First-principles data

- C3 V4 (R3̄m), (112̄0) surface, d_slab = 5.8 Å: PBEsol specific surface energy 3.58 J m⁻²
- NbPtSi (Pnma), (110) surface, 9.8 Å film: PBEsol specific surface energy 2.49 J m⁻²
- K2PtCl6-type Rb₂HfCl₆, (111) surface, d_slab = 11.7 Å: PET-OMAD-S (machine-learned potential) specific surface energy 0.04 J m⁻²
- TiMo2 (I4/mmm), (110) surface, 8.8 Å film: r²SCAN+SOC specific surface energy 2.59 J m⁻²
- La2PtPd2 (Immm), (100) surface, 12.4 Å film: HSE06 (remark: doubtful: it includes the strain energy of another functional's geometry) specific surface energy 1.16 J m⁻²
- Au1 Li2 Sn2 (I4₁/amd), (001) surface, d_slab = 19.6 Å: PBEsol+D3 (remark: doubtful: it includes the strain energy of another functional's geometry) specific surface energy 1.30 J m⁻²
- As1 F6 K1 (R3̄m), (112̄0) surface, d_slab = 3.7 Å: HSE06 specific surface energy 0.08 J m⁻²
- Be1 O1 (P6₃/m), (0001) surface, d_slab = 8.3 Å: HSE06 specific surface energy 1.25 J m⁻²
- Mg1 Rh1 Y1 (P6̄2m), (101̄0) surface, d_slab = 18.8 Å: r²SCAN+SOC (remark: doubtful: it includes the strain energy of another functional's geometry) specific surface energy 1.22 J m⁻²
- Pb4 S1 Se2 Te1 (P4/mmm), (110) surface, d_slab = 15.4 Å: optPBE-vdW (remark: doubtful: it includes the strain energy of another functional's geometry) specific surface energy 0.23 J m⁻²
- As2 Mo1 Sc6 (P6̄2m), (101̄0) surface, d_slab = 18.8 Å: WC (remark: doubtful: it includes the strain energy of another functional's geometry) specific surface energy 1.17 J m⁻²
- V2MoCr (Fm-3m), (110) surface, 8.4 Å film: HSE06 (remark: doubtful: it includes the strain energy of another functional's geometry) specific surface energy 3.03 J m⁻²
- Cr3 W1 (Fm3̄m), (110) surface, d_slab = 10.3 Å: PET-OMat-S (machine-learned potential) specific surface energy 3.17 J m⁻²
- Cu1 In2 Pd3 (P4/mmm), (110) surface, d_slab = 9.2 Å: rev-vdW-DF2 (remark: doubtful: it includes the strain energy of another functional's geometry) specific surface energy 1.04 J m⁻²
- S1 Te3 Zn4 (I4̄2m), (100) surface, d_slab = 8.8 Å: PBEsol specific surface energy 0.72 J m⁻²
- Au3 Cu1 In2 Sn6 (P3̄m1), (101̄0) surface, d_slab = 7.6 Å: r²SCAN+D3(BJ) specific surface energy 0.69 J m⁻²
- Ga3 Ni1 Si2 Y3 (P6̄2m), (101̄0) surface, d_slab = 5.9 Å: r²SCAN+rVV10 specific surface energy 1.33 J m⁻²
- Ba3Ca (P-6m2), (11-20) surface, 4.2 Å film: CHGNet 0.3.0 (machine-learned potential) (remark: doubtful: a label or description may not fit the structure that was computed) specific surface energy 0.30 J m⁻²
- O6 Sc1 Sr2 Zr1 (P2₁/c), (010) surface, d_slab = 5.8 Å: PBEsol specific surface energy 1.06 J m⁻²
- Ge1 In2 N4 Zn1 (I4̄2m), (100) surface, d_slab = 7.1 Å: r²SCAN+D3(BJ)-ATM (remark: doubtful: it includes the strain energy of another functional's geometry) specific surface energy 2.74 J m⁻²
- Ag1 Ca5 Pd4 (P4/mmm), (110) surface, d_slab = 5.0 Å: PET-OMAD-S (machine-learned potential) specific surface energy 0.62 J m⁻²
- Cr1 Mo1 Ta4 (P4/mmm), (110) surface, d_slab = 4.5 Å: r2SCAN specific surface energy 2.79 J m⁻²
- Rh1 Sn1 Sr1 (P4/nmm), (100) surface, d_slab = 9.0 Å: WC (remark: doubtful: it includes the strain energy of another functional's geometry) specific surface energy 0.81 J m⁻²
- As1 Au1 Te1 (C2/m), (100) surface, d_slab = 17.7 Å: LDA (remark: doubtful: it includes the strain energy of another functional's geometry) specific surface energy 0.39 J m⁻²
- Pb2 S1 Se1 (I4₁/amd), (110) surface, d_slab = 8.5 Å: LDA (remark: doubtful: it includes the strain energy of another functional's geometry) specific surface energy 0.43 J m⁻²
- Ag1 Au1 Mg1 Ti1 (F4̄3m), (110) surface, d_slab = 9.1 Å: MACE-MPA-0 (machine-learned potential) specific surface energy 1.10 J m⁻²
- Os1 Si2 (Cmce), (110) surface, d_slab = 9.5 Å: MACE-MPA-0 (machine-learned potential) specific surface energy 1.42 J m⁻²
- Ag2HgGeSe3Te (Cm), (010) surface, 12.6 Å film: MS0 (remark: doubtful: it includes the strain energy of another functional's geometry) specific surface energy 0.24 J m⁻²
- Ba1 Ir1 Rh1 Si2 (I4̄m2), (100) surface, d_slab = 6.1 Å: r2SCAN specific surface energy 1.43 J m⁻²
- Ba1 Ge2 Ir1 Ru1 (I4̄m2), (100) surface, d_slab = 12.8 Å: r2SCAN specific surface energy 1.45 J m⁻²
- Ti2Cu3Al (Cmmm), (010) surface, 12.7 Å film: AM05 (remark: doubtful: it includes the strain energy of another functional's geometry) specific surface energy 2.26 J m⁻²
- Fe1 O6 Sr2 Ta1 (P2₁/c), (010) surface, d_slab = 5.6 Å: PBEsol (remark: not the ground state) specific surface energy 0.97 J m⁻²